DFT results

ordered Mg0.75Cd0.25O in Cmmm, #65 by HSE06+BSE → BSE refractive index at 589 nm 1.940
C10H18Br2N4S2Sn in P-1, +2.4% uniaxial strain along [010] by HSE06+BSE → BSE refractive index at 589 nm 2.053
cotunnite HfO2, biaxial ε∥ = +1.5%, (001) plane by HSE06+BSE → BSE refractive index at 589 nm 2.351; vs experiment: unstrained HfO2 (phase not stated): refractive index 2.122 (at 589 nm)
CaZnSiGeN4 in I-4, +2% biaxial strain in the (001) plane, other dimensions held by HSE06+BSE → BSE refractive index at 589 nm 2.394